Crystal  Symmetry  Case  Functional  Remark  Result
ScInN2  R-3m  -  DFT-PBE  -  computed widest band gap in the vicinity of the Fermi level 1.878 eV; computed E_LUMO − E_HOMO 1.878 eV
rock-salt LaSb  Fm-3m  -  DFT (LDA)  -  DOS near EF (about ±0.4 eV) 0.172 states/eV per atom
2H-WSe2  P63/mmc  neutral Vac_W center, biaxially strained by +0.8% in the (0001) plane, supercell of 24 atoms, selenium-rich  PBE+D3(BJ)  -  formation energy 3.17 eV
Li2GeO3  Cmc21  (110) facet, slab thickness = 9.5 Å  DFT-PBEsol  -  mean nearest-neighbor separation 1.783 angstrom; slab thickness between the outermost nuclei 9.395 angstrom; minimum nearest-neighbour distance 1.688 angstrom
pyrochlore Y2Ge2O7  -  -  DFT-PBE  -  a-axis lattice constant 10.02 angstrom
Ru3Co  Imm2  (100) surface, 5.3 Å film  DFT-PBE  -  magnetization M 0.36 Bohr magnetons per atom
Ag-Al compound Ag3Al  Pmmn  (100) facet, slab thickness = 4.6 Å  DFT-r2SCAN  -  γ_surf 0.90 J/m2
Sc2TaNbN4O2  Amm2  -  DFT-PBE  -  bulk modulus B 147 GPa
GeSi2C2Sn  P3m1  Bi_Si center (next to 4 C), 1/8 substitution  DFT-PBE  doubtful: it includes the strain energy of another functional's geometry  ΔE_sub 1.84 eV
BiAs3Sb4Se6Te6  Pm  -  PBE+D3(BJ)  -  cell volume per atom 27.4 Å^3/atom
InAl3As3Sb  Cm  -  DFT-r2SCAN  -  average distance between Al and its 4 nearest neighbours 2.532 angstrom
Sc5AlN6  C2/m  (100) surface, 19.9 Å film  DFT-PBE  -  electron affinity 3.33 eV